r2SCAN+rVV10 gives tris(methylcyclopentadienyl)yttrium adsorbed on a full inhibitor layer of aniline (bound by aniline → C6H6N* + ½ H2; 2.7 per nm²), less one molecule per cell, on clean W(110) (lateral cell area: 1.48 nm²) a shortest carbon–tungsten distance, from the molecule to the surface of 2.31 Å, a precursor Y height relative to the top of the undisturbed layer (highest heavy atom) of 2.3 Å and a net Bader charge of the adsorbed molecule of -0.65 e.